Computed values

r²SCAN run on tetragonal LaCr2P2 (lanthanum chromium phosphide) (space group I4/mmm) finished: spectral reflectance R(λ) at 450 nm = 40 %, spectral reflectance R(λ) at 550 nm = 47 %, spectral reflectance R(λ) at 633 nm = 46 %, spectral reflectance R(λ) at 650 nm = 46 %
r²SCAN run on Y2NiAuGa4 (space group Amm2) finished: spectral reflectance R(λ) at 450 nm = 52 %, spectral reflectance R(λ) at 550 nm = 53 %, spectral reflectance R(λ) at 633 nm = 54 %, spectral reflectance R(λ) at 650 nm = 55 %
r²SCAN run on orthorhombic intermetallic SrPd2Al10 (space group Cmcm) finished: spectral reflectance R(λ) at 450 nm = 69 %, spectral reflectance R(λ) at 550 nm = 68 %, spectral reflectance R(λ) at 633 nm = 70 %, spectral reflectance R(λ) at 650 nm = 70 %
r²SCAN run on monoclinic intermetallic Ca2Mg4Zn3 (space group C2/m) finished: spectral reflectance R(λ) at 450 nm = 75 %, spectral reflectance R(λ) at 550 nm = 78 %, spectral reflectance R(λ) at 633 nm = 77 %, spectral reflectance R(λ) at 650 nm = 77 %
r²SCAN run on tetragonal intermetallic SrLaMg2 (space group P4/mmm) finished: spectral reflectance R(λ) at 450 nm = 46 %, spectral reflectance R(λ) at 550 nm = 61 %, spectral reflectance R(λ) at 633 nm = 53 %, spectral reflectance R(λ) at 650 nm = 52 %
r2SCAN+rVV10 run on tetragonal CaSnSb2 (calcium tin antimonide) (space group I4/mcm) finished: spectral reflectance R(λ) at 450 nm = 53 %, spectral reflectance R(λ) at 550 nm = 54 %, spectral reflectance R(λ) at 633 nm = 52 %, spectral reflectance R(λ) at 650 nm = 52 %
r²SCAN run on Ta2VRu5 (space group Pbam) finished: spectral reflectance R(λ) at 450 nm = 59 %, spectral reflectance R(λ) at 550 nm = 59 %, spectral reflectance R(λ) at 633 nm = 56 %, spectral reflectance R(λ) at 650 nm = 56 %
r²SCAN run on tetragonal SrPdAgAs2 (strontium palladium silver arsenide) (space group P4/nmm) finished: spectral reflectance R(λ) at 450 nm = 28 %, spectral reflectance R(λ) at 550 nm = 35 %, spectral reflectance R(λ) at 633 nm = 52 %, spectral reflectance R(λ) at 650 nm = 55 %